amorphous In-Ga-O with In:Ga = 2:1, O atom (bonded to 3 In; to 3 In and 1 Ga without the defect; 3.34 Å from the defect) at interstitial H (charge +1; as a hydroxyl; nearest metals Ga at 2.3 Å, In at 2.4 Å, Ga at 2.6 Å, In at 3.0 Å and In at 3.4 Å)
functional: DFT-r2SCAN
remark: such values missed their lab check; a learned potential made the glass
oxygen-17 quadrupolar coupling C_Q: 4.12 MHz
quadrupole asymmetry parameter η: 0.28

non-crystalline In–Ga–Zn oxide with [In]:[Ga]:[Zn] = 2:3:1, O atom (bonded to 1 In and 3 Ga; 3.82 Å from the defect) at an O vacancy (charge +2; the missing O was bonded to 1 In and 2 Ga; nearest metals Ga at 2.2 Å, In at 2.2 Å, Ga at 2.8 Å, Zn at 3.0 Å and In at 3.1 Å)
functional: LAK on r2SCAN geometries
remark: such values missed their lab check; a learned potential made the glass
oxygen-17 quadrupolar coupling C_Q: -2.32 MHz

amorphous Ga-Zn-O with Ga:Zn = 5:1, O atom (bonded to 3 Ga; 2.05 Å from the defect) at interstitial H (charge +1; as a hydroxyl; nearest metals Ga at 2.3 Å, Ga at 2.4 Å, Ga at 2.7 Å, Ga at 2.9 Å and Ga at 3.1 Å)
functional: LAK on r2SCAN geometries
remark: such values missed their lab check; a learned potential made the glass
oxygen-17 quadrupolar coupling C_Q: 4.37 MHz

amorphous In-Ga-Zn oxide (In:Ga:Zn = 2:1:3), O atom (bonded to 4 In and 1 Zn at 2.10 to 2.53 Å), defect-free, quenched sample 7
functional: r2SCAN with semicore states
remark: such values missed their lab check; a learned potential made the glass
oxygen-17 quadrupolar coupling C_Q: -0.82 MHz

amorphous In-Zn-O with In:Zn = 2:1, O atom (bonded to 3 In and 1 Zn; 2.71 Å from the defect) at an O vacancy holding one H (charge -1; as H on metal; the missing O was bonded to 2 In and 2 Zn; nearest metals Zn at 2.1 Å, Zn at 2.2 Å, In at 2.5 Å, In at 2.5 Å and In at 3.2 Å)
functional: HSE06 on r2SCAN geometries
remark: such values missed their lab check; a learned potential made the glass; the structure isn't a minimum in HSE06; it may ionize in a larger cell; metals trap two of the electrons, and in HSE06 such forms are almost never as stable as charge +1; includes a lasting rearrangement of the glass
oxygen-17 quadrupolar coupling C_Q: -1.89 MHz

non-crystalline In–Ga–Zn oxide with [In]:[Ga]:[Zn] = 1:2:1, O atom (bonded to 4 In at 2.10 to 2.23 Å), pristine structure from quench run 5
functional: r2SCAN with semicore states
remark: such values missed their lab check; a learned potential made the glass
oxygen-17 quadrupolar coupling C_Q: -2.32 MHz

amorphous In-Ga-Zn oxide (In:Ga:Zn = 1:3:6), O atom (bonded to 4 Zn; 3.49 Å from the defect) at an O vacancy holding one H (charge -1; as H on metal; the missing O was bonded to 1 Ga and 3 Zn; nearest metals Zn at 1.5 Å, Ga at 1.7 Å, Zn at 2.0 Å, Zn at 2.3 Å and Ga at 3.4 Å)
functional: LAK on r2SCAN geometries
remark: such values missed their lab check; a learned potential made the glass; metals trap two of the electrons, and in HSE06 such forms are almost never as stable as charge +1
oxygen-17 quadrupolar coupling C_Q: 1.84 MHz

non-crystalline In–Ga–Zn oxide with [In]:[Ga]:[Zn] = 10:1:1, O atom (bonded to 4 In; 2.47 Å from the defect) at an O vacancy (charge +2; the missing O was bonded to 4 In; nearest metals In at 2.1 Å, In at 2.2 Å, In at 2.5 Å, In at 2.7 Å and In at 3.0 Å)
functional: DFT-r2SCAN
remark: such values missed their lab check; a learned potential made the glass; includes a lasting rearrangement of the glass
oxygen-17 quadrupolar coupling C_Q: -1.33 MHz
quadrupole asymmetry parameter η: 0.77